Calculated properties

r2SCAN+rVV10 gives lithium barium silicide (Li$_2$BaSi) (space group Pmmn, no. 59) a net magnetic moment μ of 0.00 μ_B/atom. HSE06+D3 predicts that holmium oxide telluride (space group I4/mmm, no. 139) (remark: 4f moments left out) has a net magnetic moment μ of 0.00 μ_B/atom.